We ran DFT (r2SCAN) on O at an interstitial site near the interface between (11-20)-oriented 4H-SiC and its SiO2 overlayer (z = 0.0 Å into a-SiO2 (z = 0 at interface 1), nearest bonded atoms 3 Si at q = +2 and 2 Si at q = -2) (remark: one site in one model; shallow levels aren't counted; includes a wider rearrangement of the stack; the defect moves or rebonds away from this site; its depth differs with its charge) and found that its lowest-formation-energy charge state with the Fermi level at the valence band edge of 4H-SiC is 2 e and its stable charge q for a Fermi energy at the 4H-SiC conduction-band edge is -2 e. When H at an interstitial site near the interface between (0001)-oriented 4H-SiC and its Al2O3 overlayer (2.4 Å into the amorphous Al2O3 from interface 2, the C face, (000-1), of 4H-SiC against Al2O3, bonded to 1 O at charge +1, bonded to 2 Al at charge -1) is calculated with hybrid DFT (HSE06) (remark: one site in one model; shallow levels aren't counted; its depth differs with its charge), the lowest-formation-energy charge state with the Fermi level at the valence band edge of 4H-SiC is 1 e and the stable charge q for a Fermi energy at the 4H-SiC conduction-band edge is -1 e.